DFT results

Calculations on Co5Al6 (space group P-3m1) with the RPA on formation and cohesion (on r2SCAN's orbitals) (remark: from ferromagnetic hcp Co) yield an ACFDT-RPA formation energy of -0.44 eV/atom.